First-principles data

Crystal  Symmetry  Method  Remark  Result
orthorhombic RhInSn  Ima2  BEEF-vdW  -  electronic DOS in a window of about ±0.4 eV centered on the Fermi energy 0.506 states/eV per atom; E_mix (ref. RhSn2 and RhIn2, both I4/mcm) -0.831 meV atom⁻¹
monoclinic TiRh2  P2/m  PBEsol  -  electronic DOS in a window of about ±0.4 eV centered on the Fermi energy 0.692 states/eV per atom
β-V2N  -  LDA  -  electronic DOS in a window of about ±0.4 eV centered on the Fermi energy 0.625 states/eV per atom
trigonal Ti3Ta3C4Si2  P3m1  r²SCAN  -  electronic DOS in a window of about ±0.4 eV centered on the Fermi energy 0.346 states/eV per atom
tetragonal NbWMo2Si8  P4/mmm  r²SCAN  -  electronic DOS in a window of about ±0.4 eV centered on the Fermi energy 0.184 states/eV per atom
Ti3RuNiCu  P4mm  r²SCAN  -  electronic DOS in a window of about ±0.4 eV centered on the Fermi energy 0.979 states/eV per atom; Γ-point frequency of the computational cell's topmost phonon branch 301.6 cm-1
A15 Mo3Al  Pm-3n  rSCAN  -  electronic DOS in a window of about ±0.4 eV centered on the Fermi energy 0.426 states/eV per atom
monoclinic Co2NiPt3Cu6  C2/m  r2SCAN+rVV10  -  electronic DOS in a window of about ±0.4 eV centered on the Fermi energy 0.571 states/eV per atom; spin polarisation near the Fermi level -43.85 %; maximum spin magnetic moment on a single atom 2.043 μB
tetragonal HfZr2Ru3  P4/mmm  HSEsol  -  electronic DOS in a window of about ±0.4 eV centered on the Fermi energy 0.188 states/eV per atom
Ca4TeSIBr  P2/m  PBEsol  -  electronic DOS in a window of about ±0.4 eV centered on the Fermi energy 0.480 states/eV per atom; arithmetic mean of the Voigt and Reuss shear moduli 19.94 GPa; Young's modulus (Voigt–Reuss–Hill average) 50.28 GPa; Γ-point frequency of the computational cell's topmost phonon branch 259.6 cm-1; E_mix (ref. Ca4TeSI2 and Ca4TeSBr2, both P2/m) 21.46 meV atom⁻¹; Poisson's ratio (Voigt–Reuss–Hill average) 0.261
AlB2-type NbB2  P6/mmm  MN15-L  -  electronic DOS in a window of about ±0.4 eV centered on the Fermi energy 0.334 states/eV per atom
ScGa  P21/m  HSE06  -  electronic DOS in a window of about ±0.4 eV centered on the Fermi energy 0.547 states/eV per atom
monoclinic YSi  P2_1/m  PBEsol  doubtful: it relaxed to a cell whose proportions differ from the given one's by over 8%  electronic DOS in a window of about ±0.4 eV centered on the Fermi energy 0.548 states/eV per atom; Γ-point frequency of the computational cell's topmost phonon branch 350.8 cm-1
trigonal WMo2O8  P-3m1  r²SCAN  -  electronic DOS in a window of about ±0.4 eV centered on the Fermi energy 0.270 states/eV per atom
tetragonal TaNb2Mo3  P4/mmm  vdW-DF3-opt2  -  electronic DOS in a window of about ±0.4 eV centered on the Fermi energy 0.720 states/eV per atom
monoclinic La3P2  C2/m  HSE06  -  electronic DOS in a window of about ±0.4 eV centered on the Fermi energy 0.571 states/eV per atom
tetragonal Zr4CdGa  I422  PBEsol  -  electronic DOS in a window of about ±0.4 eV centered on the Fermi energy 1.102 states/eV per atom; Γ-point frequency of the computational cell's topmost phonon branch 262.4 cm-1
NaCl-type AlP  -  HISS  doubtful  electronic DOS in a window of about ±0.4 eV centered on the Fermi energy 0.194 states/eV per atom
Ru2CuPtO8  Immm  HSE06  -  electronic DOS in a window of about ±0.4 eV centered on the Fermi energy 0.256 states/eV per atom
monoclinic Ti4RuPtSi4  C2/m  PBEsol  -  electronic DOS in a window of about ±0.4 eV centered on the Fermi energy 0.723 states/eV per atom; arithmetic mean of the Voigt and Reuss shear moduli 93.96 GPa; Young's modulus (Voigt–Reuss–Hill average) 240.4 GPa; Γ-point frequency of the computational cell's topmost phonon branch 514.4 cm-1; E_mix (ref. Ti2RuSi2 and Ti2PtSi2, both Immm) 3.772 meV atom⁻¹; Poisson's ratio (Voigt–Reuss–Hill average) 0.279
orthorhombic Fe4BiAs  Imma  vdW-DF2  -  electronic DOS in a window of about ±0.4 eV centered on the Fermi energy 0.768 states/eV per atom; spin polarisation near the Fermi level -23.63 %; maximum spin magnetic moment on a single atom 2.605 μB
tetragonal YFe2SiGe  I4mm  HSE06  doubtful: it relaxed to a cell whose proportions differ from the given one's by over 8%  electronic DOS in a window of about ±0.4 eV centered on the Fermi energy 0.270 states/eV per atom; spin polarisation near the Fermi level -30.02 %; Γ-point frequency of the computational cell's topmost phonon branch 392.7 cm-1; maximum spin magnetic moment on a single atom 3.094 μB; E_mix (ref. YFe2Ge2 and YFe2Si2, both I4/mmm) -190.5 meV atom⁻¹
Pt4In7Sn  P-43m  r²SCAN  doubtful  electronic DOS in a window of about ±0.4 eV centered on the Fermi energy 0.372 states/eV per atom; E_mix (ref. PtSn2 and PtIn2, both Fm-3m) -5.660 meV atom⁻¹
Ca5Cu  P4/mmm  LDA  -  electronic DOS in a window of about ±0.4 eV centered on the Fermi energy 1.059 states/eV per atom